Simulation summary

KPdCrF6 (R-3m) by r2SCAN+U -> volume 15.0 Å³/atom
NaAgO2 (C2/m) by DFT-r2SCAN -> formation energy -0.79 eV/atom
Na2CdO2 (Pbcn) by DFT-PBEsol -> volume 14.6 Å³/atom
LiBeBO3 (P-1) by AFQMC on cohesion (with the RPA's size correction) -> cohesive energy by AFQMC 5.99 eV per atom, share of the cohesive energy that comes from correlation 26 %
Ca8PdSnO12 (R-3) by DFT-r2SCAN -> volume 13.0 Å³/atom
Ag2RuO4 (Fd-3m) by DFT-r2SCAN -> largest atomic moment 0.73 μB, magnetisation 0.00 T, lead of parallel spins over the best other order -44 meV per magnetic atom
Gd6Cu2Al (Immm) by DFT-r2SCAN -> formation energy -0.16 eV/atom
KSc(CO3)2 (R-3) by r2SCAN+rVV10 -> bulk modulus 57 GPa
NaYAsBr (P4/mmm) by DFT-HSE06 -> calculated band gap 0.00 eV
Bi2Ge2PoTe4 (R3m) by r2SCAN+D4 -> net magnetic moment 0.00 μB/atom
K2HgS2 (Pbcm) by DFT-HSE06 -> calculated band gap 3.20 eV
LiCu3O4 (Pm-3n), compare: mixture by RPBE -> volume in RPBE 10.22 Å³ per atom, formation energy in RPBE -0.685 eV per atom, largest moment on an atom in RPBE 0.00 μB
Hf3Ni4Sb4 (I-42m) by DFT-HSE06 -> calculated least direct gap 1.29 eV
Mn3CrO6 (Ia-3) by DFT-r2SCAN -> largest atomic moment 3.28 μB, magnetisation 0.00 T, lead of parallel spins over the best other order -15 meV per magnetic atom
LuSF (R-3m) by DFT-HSE06 -> calculated least direct gap 4.35 eV, density 6.74 g/cm³, energy above competing phases 15 meV/atom; vs observed: LuSF (hexagonal β, P63/mmc): density 6.73 g/cm³ (X-ray density)
Ca2IrC2 (Pnma) by DFT-r2SCAN -> volume 17.0 Å³/atom